DFT results

We ran LAK + Boltzmann transport with a constant mean free path on NbNiAs2 [Pnma] (r2SCAN structure, axes b < a < c) (remark: the same calculation in r2SCAN missed its lab check) and found that its apparent Hall density at T = 295 K based on the magnitude of the average R<sub>H</sub> is 2.52 ×10²² cm⁻³ and its carrier Hall mobility normalised to a mean free path of 1 nm at 295 K is 1.01 cm²/Vs.

We ran r2SCAN + SOC + Boltzmann transport with a constant mean free path on lanthanum platinum borocarbide [#139] (cell and coordinates from the r²SCAN meta-GGA) (remark: the same calculation in r2SCAN missed its lab check) and found that its apparent Hall density at T = 295 K based on the magnitude of the average R<sub>H</sub> is 6.22 ×10²² cm⁻³ and its carrier Hall mobility normalised to a mean free path of 1 nm at 295 K is 0.672 cm²/Vs.